Simulation summary

Q: What does r2SCAN give for CsFeO2 (P41212, tetragonal)?
A: The ΔH_f is -1.79 eV atom⁻¹.